Computed values

Formula	Symmetry	System	Functional	Remark	Result
Pt2ThSi2	P4/nmm	(100) slab, film 6.4 angstroms in thickness	PBEsol	doubtful	density of states N(E) averaged over approximately EF ± 0.2 eV 0.602 states/eV per atom
Li2HCl	R-3m	(11-20) slab, film 15.0 angstroms in thickness	PBE	-	computed min. direct gap 3.901 eV
V2CSi	R-3m	-	PBEsol	-	cell volume per atom 11.3 A^3/atom
ReMo3S8	Pm	free-standing 2D crystal, 1-layer slab	PBE	-	work function φ 4.31 eV
ordered Sc0.75Al0.25N	R-3m	lead incorporated on the scandium sublattice (Pb_Sc) (site 1 of 2), 1 in every 12 substituted	r2SCAN	-	ΔE_sub 8.05 eV
HfSeTe	-	niobium incorporated on the hafnium sublattice (Nb_Hf) in a sheet, 8.33% Nb doping	PBE	-	density of states N(E) averaged over approximately EF ± 0.4 eV 0.278 states/eV per atom
B27 FeB	-	(001) slab, film 8.0 angstroms in thickness	PBE	-	⟨dNN⟩ 1.913 angstrom; distance between the top and bottom atomic planes of the slab 6.995 angstrom; shortest interatomic contact 1.664 angstrom
InTi2C MAX phase	-	(11-20) slab, film 4.7 angstroms in thickness	r2SCAN	-	work function φ 3.80 eV
BiAs	C2/m	(100) slab, film 10.8 angstroms in thickness	PET-OMAD-S (machine-learned potential)	-	surface energy γ 0.25 J/m2
Al4Co	I4/m	(001) slab, film 5.7 angstroms in thickness	LDA	doubtful	density of states N(E) averaged over approximately EF ± 0.2 eV 0.987 states/eV per atom
GeSn2N4	P21/m	-	MACE-MPA-0 (machine-learned potential)	-	bulk elastic modulus 139 GPa
KYF4	R-3m	(11-20) surface, 10.1 Å film	PBE	-	conduction band minimum below the vacuum level 1.26 eV
PbMg	C2/m	(001) slab, film 16.1 angstroms in thickness	PET-OMat-S (machine-learned potential)	-	surface energy γ 0.34 J/m2
CoIn2Na3O6	C2/m	(010) slab, film 14.1 angstroms in thickness	HSE06	-	computed Eg 2.89 eV
MoHfCN	P3m1	(11-20) slab, film 9.0 angstroms in thickness	PBEsol	-	density of states N(E) averaged over approximately EF ± 0.2 eV 0.590 states/eV per atom
Bi3SbTe6	Cm	free-standing 2D crystal, 1-layer slab	r2SCAN+D3(BJ)	-	cleaving energy 0.32 J/m2
rutile TiO2	-	neutral oxygen monovacancy (V_O), 24-atom supercell	r2SCAN	doubtful	total magnetic moment per cell 2 Bohr magnetons
RuHfSr2O6	I4/m	-	PBE	-	cell volume per atom 13.2 A^3/atom
Ge2SiN4	Pm	-	PBEsol	-	unit cell dimension a 7.940 angstrom; b 3.037 angstrom; lattice parameter c 7.945 angstrom; density 4.591 g/cc; ⟨dNN⟩ 1.793 angstrom; angle between the a and c axes of the conventional cell 120.0 deg
Bi3SbSe3Te3	Cm	sheet, 1 layer	PBE+D3(BJ)	-	heat of formation -0.20 eV per atom
ordered Si0.5Ge0.5C	P-4m2	neutral germanium-on-carbon antisite (Ge_C) (next to 2 Ge and 2 Si), 32-atom supercell	r2SCAN	-	average nearest-neighbor outward relaxation at the defect site 0.240 angstrom; maximum host-atom displacement 0.247 angstrom
ordered Si0.5Ge0.375Sn0.125	P3m1	phosphorus incorporated on the tin sublattice (P_Sn), 1 in every 4 substituted	r2SCAN	doubtful: it includes the strain energy of another functional's geometry	ΔE_sub 0.03 eV
2H-TaS2	-	free-standing 2D crystal, 1-layer slab	PBE+D3(BJ)	-	cleaving energy 0.53 J/m2
TiSiO4	Cmmm	(010) slab, film 6.2 angstroms in thickness	MACE-MPA-0 (machine-learned potential)	-	surface energy γ 0.57 J/m2